Ta₃Ni₂Si (Fd3̄m, No. 227) | r2SCAN meta-GGA | elastic stiffness constant C11: 296 GPa | elastic stiffness constant C12: 182 GPa | elastic stiffness constant C44: 90.7 GPa
MgCu15Zn4 (P4/mmm) | r2SCAN meta-GGA | L*: 88 | CIELAB a*: 2 | yellowness (b*): 22 | CIE 1976 a,b chroma: 22
Mg₂Rh₅ZnB₂ (P4/mbm, No. 127) | r2SCAN meta-GGA | reflectance (λ = 450 nm): 47 % | reflectance (λ = 550 nm): 49 % | reflectance (λ = 633 nm): 50 % | reflectance (λ = 650 nm): 52 %
Ta₆PtSn (Pm3̄, No. 200) | r2SCAN meta-GGA | V/N: 17.9 Å3/atom
Sr₂GaTeSe₅ (Cmc2₁, No. 36) | r²SCAN+rVV10 | strontium 4d density of states at the Fermi energy per eV per strontium atom: 0.020 | gallium 4s density of states at the Fermi energy per eV per gallium atom: 0.045 | gallium 4p density of states at the Fermi energy per eV per gallium atom: 0.042 | tellurium 5s density of states at the Fermi energy per eV per tellurium atom: 0.005 | tellurium 5p density of states at the Fermi energy per eV per tellurium atom: 0.23 | selenium 4p density of states at the Fermi energy per eV per selenium atom: 0.046
Sn6SbTe3S2 (C2/m) | r²SCAN+rVV10 | interband imaginary permittivity ε″ at 0.5 eV: 32 | interband imaginary permittivity ε″ at 0.75 eV: 23 | interband imaginary permittivity ε″ at 1 eV: 26 | interband imaginary permittivity ε″ at 1.25 eV: 39 | interband imaginary permittivity ε″ at 1.5 eV: 47 | interband imaginary permittivity ε″ at 2 eV: 45
HfZrPd (P4/mmm, No. 123) | r2SCAN meta-GGA | L*: 82 | CIELAB a*: 0.00 | yellowness (b*): 4 | CIE 1976 a,b chroma: 4
Ca₄MgB₃N₆ (Im3̄m, No. 229) | r2SCAN meta-GGA | real dielectric function ε1(633 nm): 2.3 | imaginary relative permittivity (2nk) at 633 nm: 0.38